Simulation summary

compound; symmetry; system; theory; workfunction [eV]
Zr5AgIn2; I4/mcm; (411) surface; r2SCAN; 3.87
LiTa5Os4(100) slab; C2/m, no. 12; -; r2SCAN; 3.23
Y2WIr3(01-12) slab; R-3m, no. 166; -; r2SCAN; 3.72
Sc2NiSi6; Cmmm; (151) surface, no spin; r2SCAN; 4.39
Y3Ge2(01-15) slab; R-3, no. 148; -; PBEsol; 3.71
Ac3Mg3Ni2Zn(10-10) slab; P-62m, no. 189; no spin; PBEsol; 2.71
TiSeS(0001) slab; P-3m1, no. 164; -; r2SCAN+D4; 5.60
In2SbS2(0001) slab; P-3m1, no. 164; -; r2SCAN+rVV10; 4.65
Ba5Ge3(102) slab; P4/ncc, no. 130; -; r2SCAN; 2.32
Zr3C2As2(0001) slab; R-3m, no. 166; -; r2SCAN; 5.54
Hf12N13; P-1; (212) surface; r2SCAN; 2.08
VS2(0001) slab; P-3m1, no. 164; -; rev-vdW-DF2; 5.74
Ta3Mo2Si2N8(0001) slab; P6_3/mmc, no. 194; -; r2SCAN; 5.36
Ni6PdSi; P4/mmm; (112) surface; r2SCAN; 4.93
W3Si4(110) slab; I4/mmm, no. 139; -; r2SCAN; 4.42
Ni3Ga2Al(01-12) slab; P-3m1, no. 164; no spin; r2SCAN; 4.85